Computed values

crystal & symmetry & method & result & experiment \\
\hline
CeCl3·7H2O & P-1 & r2SCAN+rVV10 & E_above_hull 0.0 meV atom⁻¹; atomisation energy per atom 3.80 eV per atom; density ρ 2.37 g/cm3 & density = 2.244 g/cm³ (X-ray density) \\
Zn8Rh4La & I4/mmm, #139 & DFT (r2SCAN) & mean Bader charge on lanthanum atoms 1.53 e; mean Bader charge on rhodium atoms -0.76 e; mean Bader charge on zinc atoms 0.19 e & - \\
Al3AgLa3 & C2/m, #12 & DFT (r2SCAN) & mean Bader atomic volume of lanthanum 26.1 Å3; mean Bader atomic volume of silver 27.7 Å3; mean Bader atomic volume of aluminum 25.5 Å3 & - \\
Hf2N2S & Immm, #71 & hybrid DFT (HSE06) & calculated bandgap 3.20 eV & - \\
Sc2Rh5InB2 & P4/mbm & DFT (r2SCAN) & heat of formation -0.89 eV per atom & - \\
In3Zn2Sr & C2/m, #12 & DFT (r2SCAN) & principal EFG component V_zz at the Sr site 1.55 ×10²¹ V/m²; EFG asymmetry parameter η at the Sr site 0.19; Sr NQCC (absolute value) 11.4 MHz; highest Sr NQR frequency 1.90 MHz & - \\
Ir2La4Ca & Ima2, #46 & DFT (r2SCAN) & Fermi-level DOS including spin-orbit effects 0.89 per eV per atom; cohesive energy E_c including the spin-orbit interaction 4.79 eV per atom & - \\
GaPdLaGe2 & I-4m2, #119 & DFT (r2SCAN) & density ρ 7.68 g/cm3 & - \\